HCOO adsorbed on Ru(10-15), slab area 1.35 × 10⁻¹⁴ cm² per cell
functional: rev-vdW-DF2
Φ at 8.9 adsorbates per nm²: 5.15 eV
Bader net charge per adsorbed species (mean) at 8.9/nm²: -0.54 e

interstitial H2 in amorphous In-Zn-O (In:Zn = 1:3), averaged over sites bordering voids
functional: r2SCAN + transition-state theory
remark: a learned potential made the glass; not checked against measurements
log10 k, k in s⁻¹, for the lowest-barrier conversion H2 → one H on metal + one hydroxyl, charge state 0, 100 °C: 7.9
log10 k, k in s⁻¹, for the lowest-barrier conversion H2 → one H on metal + one hydroxyl, charge state 0, 250 °C: 9.1
log10 k, k in s⁻¹, for the lowest-barrier conversion H2 → one H on metal + one hydroxyl, charge state 0, 400 °C: 9.8

gaseous NbO(OMe)⁻, anion of: methoxooxoniobium
functional: ωB97M-V//ωB97X-D3(BJ)
remark: a ground state's spin is unsure
ground-state spin multiplicity (2S + 1): 4

reaction Al(EtCp)(CH3)2* → Al(CH3)2* + (EtCp)* on Al/Co-terminated CoAl(110)
functional: RPBE//rev-vdW-DF2
remark: may include the slab's own magnetism; only an estimate, as no saddle converged; the top lies below the separated reactants or products
activation energy from the adsorbed reactant: -0.11 eV
energy of the activated complex relative to the reactant in the gas phase: -0.51 eV

free-standing monolayer 1H-MoS2 with a 21.8° tilt boundary of pentagons and heptagons, with S-S bonds, in a periodic sheet of 120 atoms
functional: HSE06+rVV10 on r2SCAN+rVV10 geometries
remark: the cell has a second, opposite boundary
HOMO energy relative to the vacuum level: -5.77 eV
lowest unoccupied level relative to vacuum: -5.17 eV

bare MgO(100) surface, F atom (bonded to 2 Mg of the surface) of reacted F2 (split into 2 × F (on Mg)), adsorbate coverage of 0.71 per nm²
functional: r2SCAN on r2SCAN+rVV10 geometries
remark: other products may be lower
F Bader charge (ground state): -0.88 e
net Bader charge of the core-ionized fluorine atom, core-hole charge included: -0.02 e
ΔN_Bader of the adsorbate (core-hole state minus ground state, overestimates charge transfer): 0.15

amorphous 5:1:6 indium-gallium-zinc oxide, O atom (neighbours Zn at 1.90 Å (which has 4 O), In at 2.05 Å (5 O), In at 2.14 Å (6 O); 2.43 Å from the defect) at an O vacancy holding two H (charge +1; as two H on metals; the missing O was bonded to 2 In and 1 Ga; nearest metals Ga at 1.7 Å, In at 2.1 Å, Zn at 3.1 Å, In at 3.3 Å and Zn at 3.3 Å)
functional: r2SCAN
remark: a learned potential made the glass; the structure isn't a minimum in HSE06; this form is never the stable one in HSE06
l = 0 component of the spin population in the atom's PAW augmentation sphere: 0.005 electrons
n_p↑ − n_p↓ within the atomic PAW sphere: 0.128 electrons

Ir(111) with a quarter monolayer of O adsorbed at fcc hollows in a (2×2) pattern, C atom (in C4H10AlO; bonded to 3 H and Al) of reacted AlMe2(OiPr) (split into C4H10AlO (on Ir and O) and CH3 (on O)), adsorbate coverage of 0.98 per nm²
functional: r2SCAN ΔSCF on r2SCAN+rVV10 geometries
remark: its lab check passed, but had no case like this; other products may be lower
C 1s XPS peak position on a Fermi-referenced binding-energy scale calibrated with one measured line: 282.98 eV

gaseous AlMe2(StBu), name: (tert-butanethiolato)dimethylaluminium
functional: ωB97X-D3(BJ)
center–ligand internuclear distance R(Al–C): 1.952 Å
distance between the aluminum and sulfur atoms: 2.178 Å
C-Al-C bond angle: 121 deg
minimum bond angle θ(C–Al–S): 113 deg
largest carbon–aluminum–sulfur bond angle: 126 deg

amorphous HfO2 with 6.7 OH per nm², reaction [C6H13S]* + HfCl4 → Cl* + [C6H13S]HfCl3 at a full inhibitor layer of hexanethiol (bound by HexSH + OH* → C6H13S* + H2O; 4.2 per nm²), 1.19 nm² cell
functional: HSE06-D3(BJ)//r2SCAN+rVV10
remark: not checked against measurements; from a constrained structure, not a true saddle; one patch of a glass that a learned potential made; the top may be a constrained point on the way into the layer
TS energy relative to separated reactants: -0.01 eV

TaC [#225], randomly distributed substitutional Cl on C sites, 12.0 defects per 100 lattice sites, i.e. 24% of the C sublattice, static lattice, directionally averaged
functional: r2SCAN + Kubo-Greenwood on PBEsol geometries
remark: not checked against measurements; the lattice partly rebuilt itself on relaxing; a cell changed shape, which a film might not allow; not fully relaxed
residual electrical resistivity: 149 μΩ cm
ρ_res/c (c = defect concentration): 12 μΩ cm per % of sites

gas-phase ligand exchange between TiF4 and SiCl4 to form TiClF3 and SiCl3F
functional: transition-state theory with Eckart tunneling on PBE0-D3(BJ)//ωB97X-D3(BJ)
remark: not checked against measurements
log10(k_∞/cm³ molecule⁻¹ s⁻¹) at 100 °C: -25.6
log10(k_∞/cm³ molecule⁻¹ s⁻¹) at 200 °C: -23.1
log10(k_∞/cm³ molecule⁻¹ s⁻¹) at 300 °C: -21.5
log10(k_∞/cm³ molecule⁻¹ s⁻¹) at 400 °C: -20.4

amorphous phase of InGaZnO4 (3 K/ps quench), Ga atom (bonded to 4 O; 3.95 Å from the defect) at an O vacancy holding two H (charge +2; as one H on metal and a hydroxyl; the missing O was bonded to 2 In and 1 Ga; nearest metals Ga at 1.9 Å, In at 2.0 Å, In at 2.3 Å, Ga at 3.3 Å and Zn at 3.6 Å)
functional: HSE06 on r2SCAN geometries
remark: such values missed their lab check; a learned potential made the glass
⁷¹Ga QCC (C_Q): -14.0 MHz

β-Si3N4 [#176], P_Si defect, charge -2, spin 1/2, about C1 symmetry, nucleus: Si with 4 N at 1.72 to 1.75 Å, 2.89 Å from the atom with the most spin, mean of 2 alike
functional: DD-PBE0 on HSE06 geometries
remark: this charge is never the stable one; the isotropic part lacks core polarization
²⁹Si a_iso: -32.7 MHz
axial spin-dipolar term b of the ²⁹Si A-tensor (A∥ = a_iso + 2b): -1.95 MHz

an extra Co atom in organosilicate glass (SiCOH) with two methyl groups to three Si, charge +1, mean over cells' lowest sites
functional: r2SCAN
remark: the glass is a bond-switching model
net Bader charge of Co: 0.81 e
net magnetic moment (spin): 2 μ_B

an extra F atom in amorphous Ti35Al15N50, mean over cells, without zero-point energy
functional: PBEsol on rescaled r2SCAN geometries
remark: not checked against measurements; the glass itself settled at a saddle, which makes this unsure; for H in metallic glasses such barriers are mostly above the measured ones; a learned potential made the glass
E_a for permeation from F2(g) per atom: -2.07 eV